DFT results

| Crystal | Symmetry | Case | Theory | Remark | Result |
|---|---|---|---|---|---|
| InGaZnO4:Si (R3m, 25% substitution on the Ga site, [Si] = 3.1×10²¹ cm⁻³) | - | gallium and zinc occupying different crystal layers, neutral dopant superlattice, r2SCAN cell parameters of the undoped host, SOC excluded | HSE06 on r2SCAN geometries | this method missed its lab check | electron optical effective mass 0.643 m₀; Drude plasma frequency 2.56 eV |
| reaction dmap* → CH3N(CH3)CH2C(CH3)O* + H* on Si-terminated NiSi2(111) | - | dmap: 1-dimethylamino-2-propoxide | r2SCAN+rVV10//rev-vdW-DF2 | the same calculation in rev-vdW-DF2 missed its lab check; the barrier may be too low, as DFT didn't follow the whole path | reaction barrier measured from the adsorbed reactant 1.58 eV |
| adsorbed W(CO)6 on clean NiAl(110) | - | molecular adsorbate, areal density 1.08 nm⁻² | r2SCAN+rVV10 | at best metastable, as a reacted form is lower in r2SCAN+rVV10 | E_def,surf 0.50 eV; deformation energy of the adsorbate 2.76 eV; interaction energy (E_int) of the distorted fragments, adsorbate and surface -4.20 eV; nonlocal dispersion contribution to the adsorption energy -0.77 eV |
| bare (111)-oriented rhodium surface | - | C atom (in CH3Ga; bonded to 3 H and Ga) of reacted GaMe3 (split into CH3Ga (on Rh) and 2 × CH3 (on Rh)), surface coverage 1.01 nm⁻² | PBEsol ΔSCF on r2SCAN+rVV10 geometries | its lab check passed, but had no case like this; other products may be lower | BE(C 1s) relative to the Fermi edge with single-line experimental calibration 283.84 eV |
| Al3Zr | I4/mmm | substitutional cobalt on the aluminum site (Co_Al), Al on 4e sites, Al3Zr prototype (D0_23) | r2SCAN + defect scattering theory | not checked against measurements; the functionals differ widely | average residual resistivity per at.% over crystal directions, dilute limit 14.5 μΩ cm per at.%; a-axis residual resistivity per atomic percent in the dilute limit 9.87 μΩ cm per at.%; out-of-plane (c-axis) residual resistivity per at.%, dilute limit 23.9 μΩ cm per at.% |
| Mo(110) with one threefold-site O atom per two top-layer Mo atoms (2×1 periodicity) | - | surface Mo atom (bonded to H, O and 10 Mo; 1.1 Å below the adsorbate-free surface's top heavy atom) beside intact adsorbed SiH4, surface coverage 0.89 nm⁻² | r2SCAN on r2SCAN+rVV10 geometries | at best metastable, as a reacted form is lower | net Bader charge of the molybdenum atom in the ground state 0.42 e; Bader charge on core-ionised Mo, counting the hole's positive charge -0.02 e |
| Lu-doped polar orthorhombic ZrO2 (Pca2₁) with Lu on 6.25% of cation sites and charge-compensating vacancies on 1.56% of O sites | - | (111) growth plane, -2% biaxial strain, disorder represented by a single quasi-random Zr30Lu2O63 supercell | DFT-r2SCAN | not checked against measurements | unit-cell parameter a 5.239 angstrom; lattice constant b 5.048 angstrom; c lattice parameter 5.099 angstrom |
| gaseous Ru(EtCp)(CO)2⁺ | - | singlet, rearranged, cation of: dicarbonyl(ethylcyclopentadienyl)ruthenium | ωB97X-D3(BJ) | - | zero point energy (ZPE) 4.350 eV |
| amorphous indium gallium zinc oxide with an atomic ratio of In:Ga:Zn = 2:2:1 | - | Ga atom (bonded to 4 O; 3.45 Å from the defect) at interstitial H (charge -1; as a hydroxyl; nearest metals In at 2.6 Å, In at 2.6 Å, In at 2.8 Å, Zn at 3.1 Å and In at 3.2 Å) | HSE06 on r2SCAN geometries | such values missed their lab check; a learned potential made the glass; metals trap two of the electrons, and in HSE06 such forms are almost never as stable as charge +1; includes a lasting rearrangement of the glass | ⁷¹Ga QCC (C_Q) -14.0 MHz |
| monoclinic HfO2 | P2_1/c | zirconium–vacancy complex (Zr_Hf–V_O), oxygen site having 4 hafnium neighbours, mean distance 2.20 Å, excess of spin-up over spin-down worth 1 μB at charge +1 and 0 μB at charge 0, charge +1 relaxed to a metastable form | HISS | this method missed its lab check | (+/0) donor level above the valence band 4.29 eV; (+/0) donor level below the conduction band 2.29 eV |
| free pair of neutral calcium and xenon atoms | - | ΔE = E_pair − ΣE_atom, lowest electronic state identified | scalar-relativistic MP2 | not checked against measurements | interaction energy ΔE_int at 1.2 Å 97.64 eV; interaction energy ΔE_int at 1.3 Å 70.18 eV; interaction energy ΔE_int at 1.4 Å 51.64 eV; interaction energy ΔE_int at 1.5 Å 37.46 eV; interaction energy ΔE_int at 1.6 Å 27.28 eV; interaction energy ΔE_int at 1.8 Å 14.67 eV |
| the reaction Al(CH3)3* → Al(CH3)2* + CH3* on Al-terminated θ-CuAl2(001) precovered with 8.2 Cl per nm² | - | 1.46 nm² cell | r2SCAN+rVV10//rev-vdW-DF2 | the same calculation in rev-vdW-DF2 missed its lab check on clean surfaces' barriers; the surface itself rearranges; the layer rearranges into a higher form than its reference, and a lower one may exist | reaction barrier measured from the adsorbed reactant 0.79 eV |
| TiN(001)/m-HfO2(010)/TiN(001) (+7.5 O/nm²) | - | added Al atom (bonded to 1 O at 1.85 Å and 5 N at 1.95 to 2.28 Å; in the electrode's outer plane) at Al on N's site (in the electrode's outer plane) in a stack | PBEsol ΔSCF on r2SCAN geometries | atoms' shifts narrowly missed their lab check; one small model of the interface; includes a wider rearrangement of the stack; atoms move off their sites; the oxide's binding energies are probably too high | Al 2p XPS peak position in binding energy (E_F = 0, calibrated to one measured peak) 74.47 eV |
| low-density amorphous InGaZnO4 (5.24 g/cm³) | - | In atom (with a share of the trapped electrons; neighbours O at 2.16, 2.18 and 2.19 Å; nearest metal Ga at 3.07 Å; 2.86 Å from the defect) at interstitial H (charge -1; as a hydroxyl; nearest metals Zn at 2.4 Å, In at 2.7 Å, Zn at 2.8 Å, In at 2.9 Å and In at 2.9 Å) | LAK ΔSCF on r2SCAN geometries | not checked against measurements; a learned potential made the glass; it may ionize in a larger cell; metals trap two of the electrons, and in HSE06 such forms are almost never as stable as charge +1; without the cell's charged background, about 0.2 eV higher per unit of positive charge | In 3d XPS binding energy shift vs. the mean over In atoms in the defect-free film -1.24 eV |
| fully passivated Si(100)-2×1 with one OH on each dimer atom along one side of the row and one H on each along the other | - | band of the bend of OH bonded to Si (mixed with the motion of the slab's own bonds; 2 modes per cell) at the reacting site before the step O-H* + Hf(NEtMe)4 → O-Hf(NEtMe)3* + HNEtMe, A_cell = 1.2 nm² | r2SCAN+rVV10 | not checked against measurements; this method's intensities are noisy on Si and Ge, and weak ones by twofold or more | infrared band strength per cell for out-of-plane polarisation 34 km/mol |
| Al_i in amorphous Si2N2O | - | energetically preferred site of each cell, arithmetic mean over cells | PBEsol on r2SCAN geometries | not checked against measurements; a learned potential made the glass; the guest binds to a flaw of the glass in some cells; this method may prefer other sites; a charge between them is left out, as it didn't stay on the guest | (3+/+) transition level above the valence band 0.39 eV |
| SiH4 adsorbed on AlN(0001) with NH2 on 3/4 of the top Al atoms and NH3 on the remaining 1/4 | - | molecular adsorbate, areal density 1.00 nm⁻² | r2SCAN+rVV10 | the slab has an unscreened polarization field | E_def,surf 0.00 eV; deformation energy of the adsorbate 0.00 eV; interaction energy (E_int) of the distorted fragments, adsorbate and surface -0.23 eV; nonlocal dispersion contribution to the adsorption energy -0.13 eV; change in zero-point energy upon adsorption 0.04 eV; highest harmonic wavenumber of the adsorbate 2240 1/cm |
| bare Ge(100), with buckled dimers (p(2×2)) | - | Cl atom (in Cl3Si; bonded to Si; one of 3 alike) of reacted SiCl4 (split into Cl3Si (on Ge) and Cl (on Ge)), coverage 0.78 per nm² | PBEsol ΔSCF on r2SCAN+rVV10 geometries | not checked against measurements; other products may be lower | Cl 2p3/2 core-level shift with respect to Si-bound Cl in gaseous SiCl4 -2.23 eV |
| W (110), bare | - | reaction MoF6 → MoF5* + F* at a full inhibitor layer of 3-hexyne (bound by hexyne → C6H9* + ½ H2; 3.4 per nm²), slab cell with a surface area of 1.48 nm² | r2SCAN+rVV10 | not checked against measurements; from a constrained structure, not a true saddle; its electronic state is in doubt | transition-state energy referenced to the reactants at infinite separation -0.99 eV; ΔE_TS, inhibited minus uninhibited surface, each at its best site 2.25 eV |
| a-In-Zn-O (cation ratio In:Zn = 5:1) | - | O atom (neighbours In at 2.09 Å (which has 6 O), In at 2.11 Å (6 O), In at 2.19 Å (5 O); 3.45 Å from the defect) at an O vacancy (charge 0; the missing O was bonded to 4 In; nearest metals In at 2.1 Å, In at 2.2 Å, In at 2.6 Å, In at 2.7 Å and Zn at 3.3 Å) | DFT-r2SCAN | not checked against measurements; a learned potential made the glass; the structure isn't a minimum in HSE06; with the core hole its sign may differ | initial-state O 1s core-level binding energy shift relative to the O average in the defect-free film -0.71 eV; initial-state contribution to the O 1s binding energy shift, referenced to the same atom with no defect present -0.68 eV |
| attack of H2SO4(aq) that breaks the Si–N bond of Si(NHSiH3)3-NH2 (a cluster representing silicon nitride) | - | explicit solvation by 3 extra waters, 1 molar etchant in preassociated form, associative channel | PBE0-D3(BJ)/SMD//B3LYP-D4 | this method missed its lab check; the change with temperature is unreliable; ωB97M-V's Si-N barriers are far below those from measured etch rates | per-bond log10 TST rate (rate in s⁻¹) for 1 M preassociated etchant at T = 80 °C 7.7; per-bond log10 TST rate (rate in s⁻¹) for 1 M preassociated etchant at T = 160 °C 8.5 |
| amorphous CaMgSi2O6 network | - | reaction Mg-O + H2O → Mg-OH + H-O of one molecule with one Mg-O bond, at one 1.97 Å bond picked as typical, with the attacked Mg bonded to 6 O, and the leaving O to 1 Si, 1 Mg and 1 Ca at angles of 101° and 129° to the bond | PBE0-D3(BJ) on r2SCAN+rVV10 geometries | the same calculation in r2SCAN+rVV10 missed its lab check on reaction energies; a learned potential made the glass; other bonds change too; the search is unsure in glasses with a metal; the attacked bond doesn't fully break | reaction energy ΔE referenced to the isolated molecule and the bare glass, negative if favorable 0.28 eV |
| amorphous indium gallium zinc oxide with an atomic ratio of In:Ga:Zn = 4:1:1 | - | O atom (neighbours In at 2.17 Å (which has 6 O), In at 2.20 Å (6 O), In at 2.22 Å (5 O), In at 2.35 Å (6 O); 3.88 Å from the defect) at an O vacancy holding one H (charge +1; as H on metal; the missing O was bonded to 4 In; nearest metals In at 2.0 Å, In at 2.1 Å, In at 2.2 Å, In at 2.8 Å and In at 3.7 Å) | LAK ΔSCF on r2SCAN geometries | not checked against measurements; a learned potential made the glass; without the cell's charged background, about 0.2 eV higher per unit of positive charge | O 1s XPS binding energy shift vs. the mean over O atoms in the defect-free film 0.03 eV |
| hexagonal GaN | - | vacancy–vacancy complex (V_Ga–V_N), charge -1, spin 1/2, about C1 symmetry, nucleus: Ga with 4 N at 1.93 to 1.95 Å, 1.93 Å from the atom with the most spin | r2SCAN on HSE06 geometries | the isotropic part lacks core polarization; in a test radical the isotropic part was over 25% off the all-electron value | isotropic hyperfine parameter a(⁶⁹Ga) -96.7 MHz; Ga-69 dipolar hyperfine constant A_dip (A∥ = A_iso + 2A_dip) 3.15 MHz |